formula	case	functional	remark	quadrupole coupling C_Q of ¹⁷O [MHz]
non-crystalline InGaZnO4 formed by cooling at 270 kelvin per picosecond	O atom (bonded to 3 In and 1 Ga; 2.39 Å from the defect) at an O vacancy (charge +2; the missing O was bonded to 1 In and 2 Ga; nearest metals Ga at 2.1 Å, In at 2.2 Å, Ga at 2.4 Å, Zn at 3.0 Å and Ga at 3.0 Å)	LAK on r²SCAN geometries	such values missed their lab check; a learned potential made the glass; includes a lasting rearrangement of the glass	-1.79